DFT results

1. ordered Rb<sub>2</sub>Al<sub>2.5</sub>In<sub>0.5</sub> [Imm2], -1% biaxial strain parallel to (001): hybrid DFT (HSE06) theoretical band gap E<sub>g</sub> 0.31 eV
2. ordered Zr<sub>0.75</sub>Ti<sub>0.25</sub>O<sub>2</sub> [P-43m], under an applied pressure of 7.5 GPa: LDA (VWN) theoretical band gap E<sub>g</sub> 3.48 eV
3. ordered Cd<sub>0.375</sub>Zn<sub>0.625</sub>Se<sub>0.5</sub>Te<sub>0.5</sub> [R3m], [0001] axis strained uniaxially by -2.25%: DFT (r2SCAN) theoretical band gap E<sub>g</sub> 0.60 eV
4. Ni<sub>4</sub>Pd<sub>3</sub>Pt [I4/mmm]: vdW-DF-cx theoretical band gap E<sub>g</sub> 0.00 eV
5. CoNi<sub>4</sub>Pd [C2/m]: hybrid DFT (HSE06) theoretical band gap E<sub>g</sub> 0.00 eV
6. AgCNSe [Pnnm]: DFT (PBEsol) theoretical band gap E<sub>g</sub> 1.77 eV
7. Pb<sub>2</sub>SeTe<sub>4</sub>Zn<sub>3</sub> [I4mm]: hybrid DFT (HSE06) theoretical band gap E<sub>g</sub> 0.00 eV
8. MoZn [I4/mmm], +1% biaxial strain parallel to (100): r²SCAN+rVV10 theoretical band gap E<sub>g</sub> 0.00 eV